Computed values

We ran PBEsol+DMFT on Ti4Al (I4/m) (on the lattice of Zr4Al) and found that its highest long-lived on-site d-electron moment in the paramagnetic (PM) phase is 0.402 μ_B, its instantaneous d-shell moment (maximum over sites) is 1.723 μ_B and its quasiparticle mass renormalisation is 1.460.

When tetragonal HfCo2Si2 (#139) is calculated with PBEsol+DMFT, the highest long-lived on-site d-electron moment in the paramagnetic (PM) phase is 0.134 μ_B, the instantaneous d-shell moment (maximum over sites) is 1.347 μ_B and the quasiparticle mass renormalisation is 1.234.

We ran PBEsol+DMFT on orthorhombic Zr2CoIr3In2 (#21) and found that its highest long-lived on-site d-electron moment in the paramagnetic (PM) phase is 0.410 μ_B, its instantaneous d-shell moment (maximum over sites) is 1.487 μ_B and its quasiparticle mass renormalisation is 1.381.

When monoclinic InGaAlVAs4 (#6) (uniaxial ε_[100] = +2.4%, ε_⊥ = 0) is calculated with PBEsol+DMFT, the highest long-lived on-site d-electron moment in the paramagnetic (PM) phase is 2.233 μ_B and the instantaneous d-shell moment (maximum over sites) is 2.590 μ_B.

When TiMoCo6 (P4/mmm) is calculated with PBEsol+DMFT, the highest long-lived on-site d-electron moment in the paramagnetic (PM) phase is 0.242 μ_B, the instantaneous d-shell moment (maximum over sites) is 1.752 μ_B and the quasiparticle mass renormalisation is 1.498.

When CdVAlO4 (Imma) is calculated with PBEsol+DMFT, the highest long-lived on-site d-electron moment in the paramagnetic (PM) phase is 1.969 μ_B and the instantaneous d-shell moment (maximum over sites) is 2.155 μ_B.

We ran PBEsol+DMFT on tetragonal VFePt2 (#123) and found that its highest long-lived on-site d-electron moment in the paramagnetic (PM) phase is 1.782 μ_B, its instantaneous d-shell moment (maximum over sites) is 2.398 μ_B and its quasiparticle mass renormalisation is 2.965.

We ran PBEsol+DMFT on MnFeInGa (Pmmm) (-1% biaxial strain in the (010) plane) and found that its highest long-lived on-site d-electron moment in the paramagnetic (PM) phase is 3.226 μ_B and its instantaneous d-shell moment (maximum over sites) is 3.445 μ_B.

When RhGeO4 (Cmmm) is calculated with PBEsol+DMFT, the highest long-lived on-site d-electron moment in the paramagnetic (PM) phase is 0.413 μ_B, the instantaneous d-shell moment (maximum over sites) is 1.357 μ_B and the quasiparticle mass renormalisation is 1.585.

We ran PBEsol+DMFT on tetragonal RuIn3 (#136) and found that its highest long-lived on-site d-electron moment in the paramagnetic (PM) phase is 0.029 μ_B and its instantaneous d-shell moment (maximum over sites) is 1.449 μ_B.

When orthorhombic WRh2 (#71) is calculated with PBEsol+DMFT, the highest long-lived on-site d-electron moment in the paramagnetic (PM) phase is 0.067 μ_B, the instantaneous d-shell moment (maximum over sites) is 1.266 μ_B and the quasiparticle mass renormalisation is 1.112.

When orthorhombic TiW3 (#71) is calculated with PBEsol+DMFT, the highest long-lived on-site d-electron moment in the paramagnetic (PM) phase is 0.104 μ_B, the instantaneous d-shell moment (maximum over sites) is 1.584 μ_B and the quasiparticle mass renormalisation is 1.050.

We ran PBEsol+DMFT on tetragonal Hf3VC2N2 (#99) and found that its highest long-lived on-site d-electron moment in the paramagnetic (PM) phase is 1.991 μ_B and its instantaneous d-shell moment (maximum over sites) is 2.409 μ_B.

When orthorhombic NbAgCo2Ni2 (#44) is calculated with PBEsol+DMFT, the highest long-lived on-site d-electron moment in the paramagnetic (PM) phase is 0.406 μ_B, the instantaneous d-shell moment (maximum over sites) is 1.763 μ_B and the quasiparticle mass renormalisation is 1.632.

When monoclinic WTi2S2Se4 (#8) is calculated with PBEsol+DMFT, the highest long-lived on-site d-electron moment in the paramagnetic (PM) phase is 0.102 μ_B, the instantaneous d-shell moment (maximum over sites) is 1.498 μ_B and the quasiparticle mass renormalisation is 1.052.

When rhombohedral VInO2 (#166) is calculated with PBEsol+DMFT, the highest long-lived on-site d-electron moment in the paramagnetic (PM) phase is 1.902 μ_B and the instantaneous d-shell moment (maximum over sites) is 2.137 μ_B.